P for Si in plane 5 (site 1, with 4 Si as neighbours) at a contact of amorphous Ti0.33Si0.67 on Si, sample 1 / a tunnelling model on HSE06 + spin-orbit coupling / log10(ρc [Ω·cm²]) -9.50
B for Si in plane 4 (site 1, with 4 Si as neighbours) at a contact of amorphous Co0.50Si0.50 on Si, sample 3 / r2SCAN / dopant-induced volume change ΔV -10.4 Å^3 / residual energy after dopant removal -0.021 eV / residual volume change after dopant removal (absolute value) 0.81 Å^3
silicon contacted by amorphous Ti0.50Si0.50 (sample 14) with As in place of Si at site 1 of plane 2 (4 neighboring Si atoms) / r2SCAN / dopant-induced volume change ΔV 2.49 Å^3 / residual energy after dopant removal 0.00060 eV / residual volume change after dopant removal (absolute value) 0.013 Å^3
arsenic replacing silicon at site 2 (surrounded by 2 Ge and 2 Si) in atomic layer 2 of sample 12 of an amorphous Ti0.50(Si,Ge)0.50 contact on Si0.5Ge0.5 / PET-MAD (a learned potential, unrelaxed) / dopant segregation energy referenced to the bulk -0.159 eV
a (10-11) grain boundary in Ru with O in hole 2 and O in hole 3 and O for its tight atom, in a 4-fold cell / LDA (SIESTA, on a learned potential's structure, single-ζ) / RA 0.6114 fΩ m²
a-Ti0.50(Si,Ge)0.50/Si0.5Ge0.5 junction (sample 3) with one Ge atom of the amorphous film (site 13, next to 8 Ti and 1 Si) replaced by Ga / a tunnelling model on HSE06 (VASP, unrelaxed) / log10(ρc [Ω·cm²]) -8.75
Σ9(221) GB in iridium containing a monovacancy at the large-volume site / PET-MAD (a learned potential) / segregation energy per point defect -1.29 eV / grain boundary energy per unit area 1.40 J m⁻² / GB excess volume 0.401 angstrom
P diffusion step along Si³⁺-O-Si⁴⁺ linkage no. 5 (θ(Si-O-Si) = 132°) at the model C (110) Si/SiO2 interface / r2SCAN (CP2K, relaxed) / energy change ΔE of the diffusion jump 0.201 eV / activation barrier Ea for the diffusion jump 1.65 eV